First-principles data

formula  space group  theory  remark  highest optical phonon frequency at Γ [cm⁻¹]
CuInSTe  R3m  PET-OMAD-S (machine-learned potential)  without LO-TO splitting  269
tetragonal TiAgAl₂  P4/mmm  PET-OMAD-S (machine-learned potential)  without LO-TO splitting  287
monoclinic PdPtS₂  P2/m  MACE-MPA-0 (machine-learned potential)  without LO-TO splitting  393
tetragonal TiRuNiAl  P4mm  PET-OMat-S (machine-learned potential)  without LO-TO splitting  390
monoclinic ordered PtGe₀.₅Si₀.₅  P2₁  PET-MAD-S 1.6 (machine-learned potential)  doubtful; without LO-TO splitting  371
trigonal GeSSe  P3m1  MACE-MPA-0+D3(BJ) (machine-learned potential)  without LO-TO splitting  323
monoclinic MgPt₂Al  P2₁  PBEsol  without LO-TO splitting  351
W2GeSi3  Amm2  PET-OMat-S (machine-learned potential)  without LO-TO splitting  402
monoclinic HfSnS₄  Pc  PBEsol  without LO-TO splitting  358
monoclinic ordered BiSbSe₀.₅Te₂.₅  Cm  SevenNet-l3i5+D3(BJ) (machine-learned potential)  without LO-TO splitting  165
Zn5S4Se  Cm  Stillinger-Weber (force field)  without LO-TO splitting  462
orthorhombic Fe₃CoPdNi  Amm2  EAM (force field)  without LO-TO splitting  269
orthorhombic Sc₅InN₆  Cmmm  MACE-MPA-0 (machine-learned potential)  without LO-TO splitting  569
monoclinic ordered GaAs₀.₈Sb₀.₂  Cm  PBEsol  without LO-TO splitting  261
orthorhombic Co₂PtCu  Pmmm  EAM (force field)  without LO-TO splitting  281
orthorhombic ordered NiGe₀.₅Si₀.₅  Pmn2₁  PBE  without LO-TO splitting  379
rhombohedral ordered In₀.₈Al₀.₂P₀.₂As₀.₈  R3m  PET-MAD-S 1.6 (machine-learned potential)  without LO-TO splitting  366
orthorhombic MnFe₂Co  Imm2  MEAM (force field)  without LO-TO splitting  299
orthorhombic ordered In₀.₄Ga₀.₂Al₀.₄Sb  Imm2  PBE  without LO-TO splitting  298
trigonal Ti₃CN₂  P3̄m1  SevenNet-0 (machine-learned potential)  without LO-TO splitting  628
rhombohedral ordered GaP₀.₂As₀.₈  R3m  PET-OMAD-S+D3(BJ) (machine-learned potential)  without LO-TO splitting  364
orthorhombic ordered W₀.₅Mo₀.₅Si₂  Cmmm  SevenNet-0 (machine-learned potential)  without LO-TO splitting  362
CuSn4AuBi4  C2  PBE  without LO-TO splitting  134
monoclinic Pb₃SnI₈  P2/m  PET-MAD-S 1.6+D3(BJ) (machine-learned potential)  without LO-TO splitting  126